Q: What does r²SCAN+rVV10 shifted to the HSE06 gap give for CsHfCl5 (Immm)?
A: The zero-frequency electronic refractive index is 1.80, the electronic part of the relative permittivity (εel) is 3.23, the real refractive index (589 nm) is 1.84, the birefringence in the long-wavelength limit is 0.062, the birefringence (λ = 589 nm) is 0.068 and the V-number is 28.

Task: estimate the r2SCAN meta-GGA result for MnCoP (Pnma).
Answer: plasma frequency 2.15 eV, root-mean-square Fermi velocity 2.60 ×10⁵ m/s, product of resistivity and mean free path 32.8 ×10⁻¹⁶ Ω m², smallest principal plasma frequency 2.06 eV, ħω_p (max) 2.23 eV and resistivity–mean free path product along the best axis 32.6 ×10⁻¹⁶ Ω m²